First-principles data

The (110) surface of VPt4 (I4/m) (13.0 Å film) was studied in HSE, where its D(E) averaged from about 0.2 eV below to about 0.2 eV above EF equals 0.832 states/eV per atom.
Within r²SCAN, BaVNiAsP (C2221) is found to have a heat of formation of -0.97 eV/atom.
Within HSE, phi-AgIn2 (I4/mcm) (remark: doubtful: it includes the strain energy of another functional's geometry) is found to have a heat of formation of -0.05 eV/atom.
Cs4Pb4I3Cl9 (Pm) was studied in r²SCAN, where its average electron effective mass equals 0.90 m0.